We ran DFT-LDA on the (110) surface of RhPdZnAl in P4mm (4.3 Å film) and found that its density of states within about 0.2 eV of the Fermi level is 0.405 states/eV per atom.